Si1 Ta2 (space group I4/mcm, no. 140), (332) face
functional: r2SCAN
electron work function: 4.31 eV

Ca3 Ga2 O6 (space group P2₁/c, no. 14)
functional: HSE06
net magnetization: 0.00 μ_B/atom

Ti3Ni4As4 (space group Immm), (011) surface
functional: r2SCAN
surface energy σ: 1.16 J/m²

Ag4 F5 K1 (space group I4/m, no. 87)
functional: r2SCAN+rVV10
mass per unit volume: 6.26 g/cc
energy relative to competing phases: 47 meV atom⁻¹
cohesive energy per atom: 3.30 eV atom⁻¹

C2 F6 (space group C2/m, no. 12), (021) face
functional: r2SCAN+D4
surface energy σ: 0.07 J/m²

As3 Mn5 Rh1 (space group Amm2, no. 38)
functional: r2SCAN
computed E_g: 0.00 eV

Mg30 Nb1 O32 V1 (space group P4/mmm, no. 123), (001) face
functional: r2SCAN+U
remark: may be polar
surface energy σ: 1.04 J/m²

Ge2 O6 Zr1 (space group P3̄1m, no. 162)
functional: G0W0 from r2SCAN
computed minimum direct gap minus fundamental gap from G0W0, excluding exciton binding: 0.21 eV